Within r2SCAN+rVV10, a Ga dangling bond back-bonded to three N atoms near the interface of SiO₂ on the polar faces of GaN (0.7 Å into the GaN from interface 1, the Ga face, (0001), of GaN against SiO2, total charge 0, reaction: among the atoms of Ga-H + HCl, a step that breaks Ga-H and O-H and forms Ga-Cl and H-H) (remark: one path at one site in one model; not checked against measurements) is found to have a ΔE_rxn of -0.14 eV.
an intact Al–O bond close to the Al₂O₃/In₀.₅Ga₀.₅As(001) interface with cation termination (1.3 Å into the amorphous Al2O3 from interface 1, the upper cation-terminated (001) face of In0.5Ga0.5As against Al2O3, total charge 0, reaction: among the atoms of Al-O + HCl, a step that breaks In-Cl, O-Al, Al-O and O-H and forms As-In, O-H, Al-O and Al-Cl) was studied in RPBE (remark: one path at one site in one model; an end point may not be fully relaxed; the path dips below its end; not checked against measurements), where its ΔE_rxn equals 1.62 eV.
a Si dangling bond (backed by three O) near the interface of SiO2 on Si0.75Ge0.25(110) strained to Si (4.3 Å into the amorphous SiO2 from interface 2, total charge 0, reaction: Si• + HCl → Si-Cl + H) was studied in HISS (remark: one path at one site in one model; an end point may not be fully relaxed; not checked against measurements), where its ΔE_rxn equals -0.94 eV.
Within r2SCAN meta-GGA, near-interface V_O for SiO₂ on the polar c-plane faces of 4H-SiC (3.5 Å into the amorphous SiO2 from interface 1, the Si face, (0001), of 4H-SiC against SiO2, total charge 0, reaction: Si-Si + a free H atom → Si• + H-Si, or a bridge of H) (remark: one path at one site in one model; the start is hardly a minimum; the reactants have a lower arrangement; the products have a lower arrangement; not checked against measurements) is found to have a ΔE_rxn of -2.03 eV.